Task: estimate the HSE06 result for orthorhombic MnCuSeI [I2₁2₁2₁].
Answer: magnetic moment per atom 0.00 μB/atom

Q: What does r2SCAN give for hexagonal RhTbSb [P6₃mc]?
A: The shear modulus is 42.6 GPa and the modulus of elasticity in tension is 113 GPa.

Task: estimate the r2SCAN result for Ru2Ir2B3 [P63/mmc].
Answer: ρ_calc 13.52 g/cm³, cohesive energy (E_coh) 6.75 eV per atom and Fermi-level density of states 0.50 per eV per atom

Q: What does r2SCAN+rVV10 give for tetragonal MoBeZn₂N₄ [I4̄]?
A: The magnetic moment per atom is 0.00 μB/atom.

Task: estimate the r2SCAN result for hexagonal Fe₂MnBa₃O₉ [P6₃mc].
Answer: calculated band gap 1.26 eV

Task: estimate the r2SCAN+rVV10 result for ZrFeRu4Ge2 [I41/amd].
Answer: ρ_calc 10.26 g/cm³, E_hull (compound itself excluded from the hull) 4 meV atom⁻¹, cohesive energy (E_coh) 6.18 eV per atom and Fermi-level density of states 0.21 per eV per atom

Task: estimate the r2SCAN result for orthorhombic EuLiCl₃ [Pnma].
Answer: ΔEf -2.48 eV per atom

Task: estimate the DD-r2SCANH result for orthorhombic Al₂SiO₄F₂ [Fdd2].
Answer: offset of the lowest direct gap above the band gap computed with DD-r²SCANH 0.00 eV

Task: estimate the r2SCAN+U result for tetragonal MoMn₂O₅ [I4₁/amd].
Answer: atomic volume 14.2 Å³/atom

Q: What does PBE give for triclinic W₃TaLiB₅ [P1̄]?
A: The magnetic moment per atom is 0.00 μB/atom.

Task: estimate the r2SCAN result for orthorhombic AlNi₂Gd₂ [Immm] (remark: the magnetic order is undecided).
Answer: magnetic moment per atom 0.00 μB/atom

Q: What does r2SCAN give for orthorhombic Rh₂ScB₂ [Fddd]?
A: The atomic volume is 13.5 Å³/atom.

Task: estimate the HSE06 result for Rb2TlAlF6 [Fm-3m].
Answer: magnetic moment per atom 0.00 μB/atom

Task: estimate the PBE result for monoclinic VCrF₅ [C2/c].
Answer: ΔEf -2.53 eV per atom

Task: estimate the r2SCAN result for tetragonal Pd₂FeTe [I4/mmm].
Answer: maximum magnetic moment on an individual atom 3.22 μB, magnetization 0.00 T, magnitude of the spin polarisation P at the Fermi energy 0.0 % and FM stabilisation energy against the most favourable competing order -72.5 meV per magnetic atom

Task: estimate the HSE06 result for monoclinic V₂Ti₂LiO₆ [C2/m].
Answer: magnetic moment per atom 0.00 μB/atom